DFT results

## Rh(CH2CHCH2)(CO)2* → Rh(CO)2* + CH2CHCH2* on Rh(211) precovered with 11.2 H atoms/nm², 1.07 nm² cell
optB88-vdW//rev-vdW-DF2 results
remark: the same calculation in rev-vdW-DF2 missed its lab check on clean surfaces' barriers; it binds differently on the clean surface; the clean surface's value is doubtful
transition-state destabilisation relative to the clean surface, both energies referenced to the gas (positive = less stable): 1.43 eV

## Al(CH3)2Cl* dissociation into Al(CH3)2* and Cl* on Al-terminated RuAl(100) with 16.7 preadsorbed O atoms per nm², 1.07 nm² cell
RPBE//rev-vdW-DF2 results
remark: the layer has a lower arrangement that the search missed; the surface itself rearranges; counts from the reactant's rearranged layer; it binds differently on the clean surface
transition-state destabilisation relative to the clean surface, both energies referenced to the gas (positive = less stable): -0.87 eV

## elementary step SiH3N(CH3)2* → SiH2N(CH3)2* + H* on NiSi2(111) (Si termination) with PF3 pre-adsorbed at 1.7 per nm², 1.15 nm² cell
optB88-vdW//rev-vdW-DF2 results
remark: the same calculation in rev-vdW-DF2 missed its lab check on clean surfaces' barriers; the barrier may be too high, as the path starts above the reactants' lowest state; the saddle has no imaginary mode on a rigid slab
transition-state destabilisation relative to the clean surface, both energies referenced to the gas (positive = less stable): -0.17 eV

## reaction Co(tmeda)Cl2* → Co(CH3N(CH2)CH2CH2N(CH3)CH3)Cl2* + H* on Si-terminated CoSi2(111) precovered with 16.1 Si per nm², 1.49 nm² cell, tmeda: tetramethylethylenediamine
rev-vdW-DF2 results
remark: this method missed its lab check on clean surfaces' barriers; the clean surface was searched harder than the layer; only an estimate, as no saddle converged; a reactant or product has no intact minimum; it binds differently on the clean surface
transition-state destabilisation relative to the clean surface, both energies referenced to the gas (positive = less stable): 1.09 eV

## the reaction AlH3(N(CH3)3)* → AlH2(N(CH3)3)* + H* on Mo(110) precovered with 2.3 (Cp) per nm², 1.75 nm² cell
optB88-vdW//rev-vdW-DF2 results
remark: the same calculation in rev-vdW-DF2 missed its lab check on clean surfaces' barriers; the clean surface's cell may differ in width
transition-state destabilisation relative to the clean surface, both energies referenced to the gas (positive = less stable): 0.28 eV

## the reaction SiH3CH3* → CH3* + SiH3* on Si-terminated tetragonal WSi2(112) precovered with 16.9 F per nm², 1.24 nm² cell
r2SCAN+rVV10//rev-vdW-DF2 results
remark: the same calculation in rev-vdW-DF2 missed its lab check on clean surfaces' barriers; the layer has a lower arrangement that the search missed; the barrier may be too high, as the path starts above the reactants' lowest state; the surface itself rearranges; counts from the reactant's rearranged layer; the top may be too high, as its layer is in a higher form than the reactant's; may include a further rebuilding of the surface; only an estimate, as no saddle converged; it binds differently on the clean surface
transition-state destabilisation relative to the clean surface, both energies referenced to the gas (positive = less stable): 4.83 eV

## Al(CH3)2Cl* → Al(CH3)2* + Cl* on Al-precovered Al/Co-terminated CoAl(110) (14.3 Al/nm²), 0.91 nm² cell
RPBE//rev-vdW-DF2 results
remark: the clean surface's value is doubtful; further bonds break past the saddle
transition-state destabilisation relative to the clean surface, both energies referenced to the gas (positive = less stable): -0.24 eV

## elementary step Ir(CH2CHCH2)3* + O* ⟶ Ir(CH2CHCH2)2(CH2CHCH)* + OH* on O-precovered Ir(211) at 7.7 O per nm², 1.82 nm² cell
rev-vdW-DF2 results
remark: this method missed its lab check on clean surfaces' barriers; a lower path, on which other bonds change too, may exist; it binds differently on the clean surface; the clean surface's cell may differ in width
transition-state destabilisation relative to the clean surface, both energies referenced to the gas (positive = less stable): 3.85 eV

## reaction H2O* + O* → 2 OH* on Al/Rh-terminated RhAl(110) precovered with 6.9 Al(CH3) per nm², 1.01 nm² cell
optB88-vdW//rev-vdW-DF2 results
remark: the same calculation in rev-vdW-DF2 missed its lab check on clean surfaces' barriers; the surface itself rearranges; the layer rearranges into a higher form than its reference, and a lower one may exist; it binds differently on the clean surface
transition-state destabilisation relative to the clean surface, both energies referenced to the gas (positive = less stable): 1.80 eV

## the reaction Ru(C6H6)(chd)* → Ru(cyclo[CH2CHCHCHCHCH])(C6H6)* + H* on Ru(0001) precovered with 7.5 CO per nm², 1.59 nm² cell, chd: 1,3-cyclohexadiene
RPBE//rev-vdW-DF2 results
transition-state destabilisation relative to the clean surface, both energies referenced to the gas (positive = less stable): 0.19 eV

## dissociation of adsorbed SiH3CH3 into adsorbed CH3 and SiH3 on the Si-terminated (111) surface of C54 TiSi2 carrying 3.7 N(CH3)2 per nm², 1.36 nm² cell
rev-vdW-DF2 results
remark: this method missed its lab check on clean surfaces' barriers; the layer rearranges into a higher form than its reference, and a lower one may exist; it binds differently on the clean surface
transition-state destabilisation relative to the clean surface, both energies referenced to the gas (positive = less stable): 1.23 eV

## Cl loss from adsorbed AlCl3 to give AlCl2* and Cl* on the Al/Ir termination of IrAl(110) after preadsorption of 9.8 F atoms nm⁻², 1.02 nm² cell
rev-vdW-DF2 results
remark: this method missed its lab check on clean surfaces' barriers; the layer has a lower arrangement that the search missed; the surface itself rearranges; counts from the reactant's rearranged layer; the search may have missed a lower arrangement of the layer; may include a further rebuilding of the surface; it binds differently on the clean surface; the clean surface's value is doubtful
transition-state destabilisation relative to the clean surface, both energies referenced to the gas (positive = less stable): -0.41 eV

## the reaction Ta(CH3)3Cl2* → Ta(CH2)(CH3)2Cl2* + H* on Si-terminated TaSi2(10-12) precovered with 6.5 I per nm², 1.53 nm² cell
RPBE//rev-vdW-DF2 results
remark: the surface itself rearranges; the layer rearranges into a higher form than its reference, and a lower one may exist; the search may have missed a lower arrangement of the layer; it binds differently on the clean surface
transition-state destabilisation relative to the clean surface, both energies referenced to the gas (positive = less stable): 2.52 eV

## reaction CoCp2* → Co(Cp)* + (Cp)* on Co/Si-terminated CoSi(100) precovered with 6.4 Cl per nm², 1.56 nm² cell
RPBE//rev-vdW-DF2 results
remark: the clean surface's value is doubtful; DFT didn't follow the whole path; it binds differently on the clean surface
transition-state destabilisation relative to the clean surface, both energies referenced to the gas (positive = less stable): 0.69 eV

## the reaction Sc(acac)3* → Sc(CH3C(O)CHC(CH2)O)(acac)2* + H* on Al/Sc-terminated Al3Sc(111) precovered with 3.4 C2H5 per nm², 2.03 nm² cell, acac: acetylacetonate
RPBE//rev-vdW-DF2 results
transition-state destabilisation relative to the clean surface, both energies referenced to the gas (positive = less stable): 2.34 eV

## reaction SiH3CH3* → CH3* + SiH3* on the Ni/Si termination of NiSi(111) precovered by iPr-amd at 1.3 per nm², 1.54 nm² cell, iPr-amd: N,N'-diisopropylacetamidinate
rev-vdW-DF2 results
remark: this method missed its lab check on clean surfaces' barriers; the clean surface was searched harder than the layer; only an estimate, as no saddle converged; the clean surface's cell may differ in width; it binds differently on the clean surface
transition-state destabilisation relative to the clean surface, both energies referenced to the gas (positive = less stable): -0.15 eV